Q: What does LAK on r²SCAN geometries give for an O atom (bonded to 2 Ga and 1 Zn; 3.85 Å from the defect) at an O vacancy holding one H (charge -1; as H on metal; the missing O was bonded to 1 In, 1 Ga and 1 Zn; nearest metals Zn at 1.8 Å, In at 2.4 Å, Ga at 2.8 Å, In at 2.9 Å and Zn at 3.0 Å) in underdense amorphous InGaZnO₄ of density 5.53 g/cm³ (remark: such values missed their lab check; a learned potential made the glass; metals trap two of the electrons, and in HSE06 such forms are almost never as stable as charge +1; includes a lasting rearrangement of the glass)?
A: The quadrupole coupling C_Q of ¹⁷O is 5.06 MHz.